With transition-state theory on r2SCAN+rVV10, we obtain for the reaction Ru(CO)3(dmbd·H)* + H2 → Ru(CO)2(dmbd·H)(H2)* + CO on TiN(111), with a full layer of O in the places of the next N, and H on one O in three, carrying the product of O-H* + Ru(dmbd)(CO)3 → O-Ru(CO)3(dmbd·H)* (0.93 nm² supercell, gas pressure 10 Pa) (remark: not checked against measurements; a structure isn't fully relaxed) a log10 kr (reverse reaction, kr in s⁻¹) at 250 °C of 11.2, a −kB d ln k_des/d(1/T) of the gaseous product at 250 °C of 0.25 eV, a log10(A_des / s⁻¹) for the gaseous product at 250 °C of 14.4 and a log10 of the desorption rate constant of the gaseous product in s⁻¹ at 250 °C of 12.0.

With transition-state theory on r2SCAN+rVV10, we obtain for the reaction Ge-H* + MoCl5 → Ge-MoCl4* + HCl on H-capped germanium (100)-(2×1) surface, one H on each atom of the dimers (1.28 nm² supercell, gas pressure 10 Pa) (remark: this method missed its lab check on sticking probabilities) a log10 kr (reverse reaction, kr in s⁻¹) at 250 °C of 8.4 and a decadic logarithm of the reaction probability per incident molecule at 250 °C of -0.9.

Calculations on the reaction Si(OH)(OtBu)3 → C12H27O4Si* + H* (by O-H scission; Si(OH)(OtBu)3 = tris(tert-butoxy)(hydroxy)silane) at a full inhibitor layer of (dimethylamino)trimethylsilane (bound by SiMe3(NMe2) → SiC5H14N* + ½ H2; 1.9 per nm²), less one molecule per cell, on bare Ru(0001) (1.57 nm² cell, gas at 10 Pa) with transition-state theory on r2SCAN+rVV10 (remark: not checked against measurements; an unconfirmed saddle; with estimated vibrations) yield a log10 kr (reverse reaction, kr in s⁻¹) at 250 °C of 8.9 and a decadic logarithm of the reaction probability per incident molecule at 250 °C of 0.0.

Calculations on the reaction O-H* + MoO2(acac)2 → O-MoO2(acac)* + Hacac (MoO2(acac)2 = bis(acetylacetonato)dioxomolybdenum) on native copper oxide modeled as Cu2O(100) with 5.6 bridging OH nm⁻² (1.43 nm² supercell, gas pressure 10 Pa) with transition-state theory on rev-vdW-DF2//r2SCAN+rVV10 (remark: this method missed its lab check on sticking probabilities; a lower path may exist; a structure isn't fully relaxed; crowded by its periodic images; the saddle covers only part of the step) yield a log10 kr (reverse reaction, kr in s⁻¹) at 250 °C of 9.9.

With transition-state theory on r2SCAN+rVV10, we obtain for the reaction [C5HF6O2]* + HfCl4 → Cl* + [C5HF6O2]HfCl3* at a full inhibitor layer of hexafluoroacetylacetone (enol) (bound by Hhfac → C5HO2F6* + ½ H2; 2.7 per nm²) on clean Cu(111) surface (1.48 nm² supercell, gas pressure 10 Pa) (remark: not checked against measurements; a higher saddle may lie on the way; a product has no bond to the surface, and might desorb; from a constrained structure, not a true saddle; the top may be a constrained point on the way into the layer; with estimated vibrations) a log10 kr (reverse reaction, kr in s⁻¹) at 250 °C of -2.7.

Calculations on the reaction Ru(acac)3 → Ru(acac)2* + acac* (Ru(acac)3 = tris(acetylacetonato)ruthenium) on clean W(110) surface (1.48 nm² supercell, gas pressure 10 Pa) with transition-state theory on rev-vdW-DF2//r2SCAN+rVV10 (remark: this method missed its lab check on sticking probabilities; a higher saddle may lie on the way; a lower path may exist; a structure isn't fully relaxed) yield a log10 kr (reverse reaction, kr in s⁻¹) at 250 °C of 3.0.

With transition-state theory on optB88-vdW//r2SCAN+rVV10, we obtain for the reaction O-H* + ZnEt2 → O-ZnEt* + C2H6 (ZnEt2 = diethylzinc) at a full inhibitor layer of aniline (bound by aniline + OH* → C6H6N* + H2O; 4.5 per nm²), less one molecule per cell, on a-Al2O3 (7.2 OH/nm²) (1.11 nm² supercell, gas pressure 10 Pa) (remark: not checked against measurements; one patch of a glass that a learned potential made; the slab has a lower form; with estimated vibrations) a log10 kr (reverse reaction, kr in s⁻¹) at 250 °C of -4.2 and a decadic logarithm of the reaction probability per incident molecule at 250 °C of -9.0.

With transition-state theory on r2SCAN+rVV10, we obtain for the reaction [C2H5O]* + MoCl5 → Cl* + [C2H5O]MoCl4 at a full inhibitor layer of ethanol (bound by EtOH → C2H5O* + H*; 5.1 per nm²) on clean C54-TiSi2(001) (1.57 nm² supercell, gas pressure 10 Pa) (remark: not checked against measurements; an unconfirmed saddle; the slab has a lower form; with estimated vibrations) a log10 kr (reverse reaction, kr in s⁻¹) at 400 °C of 6.5 and a decadic logarithm of the reaction probability per incident molecule at 400 °C of -2.0.

With transition-state theory on rev-vdW-DF2//r2SCAN+rVV10, we obtain for the reaction Ru(tmm)(CO)3 → C7H5O3Ru* + H* (by C-H scission; Ru(tmm)(CO)3 = tricarbonyl(trimethylenemethane)ruthenium) on clean Ta(110) surface (1.23 nm² supercell, gas pressure 10 Pa) (remark: this method missed its lab check on sticking probabilities) a log10 kr (reverse reaction, kr in s⁻¹) at 250 °C of 2.7 and a decadic logarithm of the reaction probability per incident molecule at 250 °C of 0.0.

With transition-state theory on HSE06-D3(BJ)//r2SCAN+rVV10, we obtain for the reaction Ru(acac)2(CO)2 → Ru(acac)(CO)2* + acac* (Ru(acac)2(CO)2 = bis(acetylacetonato)dicarbonylruthenium) on hydroxylated monoclinic ZrO2(-111), with 4.5 bridging OH per nm² (1.33 nm² cell, gas at 10 Pa) (remark: r2SCAN+rVV10 missed its lab check on sticking probabilities; a higher saddle may lie on the way) a log10 kr (reverse reaction, kr in s⁻¹) at 250 °C of 0.2.

With transition-state theory on r2SCAN+rVV10, we obtain for the reaction [C2H5O]* + MoCl5 → Cl* + [C2H5O]MoCl4 at a full inhibitor layer of ethanol (bound by EtOH + OH* → C2H5O* + H2O; 4.7 per nm²), less one molecule per cell, on a-Ta2O5 (4.7 OH/nm²) (1.27 nm² supercell, gas pressure 10 Pa) (remark: not checked against measurements; from a constrained structure, not a true saddle; in the adsorbed product the ligand only bridges to the surface; one patch of a glass that a learned potential made; the slab has a lower form; the top may be a constrained point on the way into the layer; with estimated vibrations) a log10 kr (reverse reaction, kr in s⁻¹) at 400 °C of 4.0.

Calculations on the reaction C4H10O3P* → C4H10O2P* + O* at a full inhibitor layer of butylphosphonic acid (bound by BuPO3H2 → PC4H10O3* + ½ H2; 5.9 per nm²) on clean Mo(110) surface (simulation cell cross-section 1.54 nm²) with transition-state theory on rev-vdW-DF2//r2SCAN+rVV10 (remark: r2SCAN+rVV10 missed its lab check on layers' densities and losses; a structure isn't fully relaxed; other bonds change too; the products may lie far above their lowest places; with estimated vibrations) yield a log10 kr (reverse reaction, kr in s⁻¹) at 250 °C of -0.5.

With transition-state theory on r2SCAN+rVV10, we obtain for the reaction [C2H3O2]* + HfCl4 → Cl* + [C2H3O2]HfCl3* at a full inhibitor layer of acetic acid (bound by AcOH → C2H3O2* + ½ H2; 5.2 per nm²) on bare cubic TaN(100), distorted (1.54 nm² cell, gas at 10 Pa) (remark: not checked against measurements; in the adsorbed product the ligand only bridges to the surface; the ideal slab's distortion is peculiar to this cell; with estimated vibrations) a log10 kr (reverse reaction, kr in s⁻¹) at 250 °C of -1.6.

With transition-state theory on rev-vdW-DF2//r2SCAN+rVV10, we obtain for the reaction C2H5O* + H2 → EtOH + H* at a full inhibitor layer of ethanol (bound by EtOH + OH* → C2H5O* + H2O; 5.7 per nm²) on model of the native oxide film on cobalt, wurtzite CoO(0001) with bridging OH at a surface density of 5.7 nm⁻² (1.40 nm² supercell, gas pressure 10 Pa) (remark: r2SCAN+rVV10 missed its lab check on layers' densities and losses; the reference surface relaxed to a lower form; this method nearly closes the oxide's gap) a log10 kr (reverse reaction, kr in s⁻¹) at 250 °C of 10.0, a −kB d ln k_des/d(1/T) of the gaseous product at 250 °C of 0.62 eV, a log10 of the desorption rate constant of the gaseous product in s⁻¹ at 250 °C of 11.8 and a decadic logarithm of the reaction probability per incident molecule at 250 °C of -7.3.

With transition-state theory on rev-vdW-DF2//r2SCAN+rVV10, we obtain for the reaction Si-H* + MoF6 → Si-F* + MoHF5 on 4H-SiC(0001) slab with every top-layer silicon atom terminated by one hydrogen atom (0.98 nm² supercell, gas pressure 10 Pa) (remark: this method missed its lab check on sticking probabilities; on the hexagonally stacked one of this polytype's two terraces) a log10 kr (reverse reaction, kr in s⁻¹) at 250 °C of -1.5 and a decadic logarithm of the reaction probability per incident molecule at 250 °C of -16.0.

With transition-state theory on optB88-vdW//r2SCAN+rVV10, we obtain for the reaction C6H6N* + H* → aniline at a full inhibitor layer of aniline (bound by aniline + OH* → C6H6N* + H2O; 4.9 per nm²) on hydroxylated w-ZnO(0001) with 5.6 bridging OH nm⁻² (simulation cell cross-section 1.44 nm²) (remark: r2SCAN+rVV10 missed its lab check on layers' densities and losses; the polar slab has an unscreened field) a log10 kr (reverse reaction, kr in s⁻¹) at 250 °C of 5.8, a −kB d ln k_des/d(1/T) of the gaseous product at 250 °C of 0.81 eV and a log10 of the desorption rate constant of the gaseous product in s⁻¹ at 250 °C of 10.0.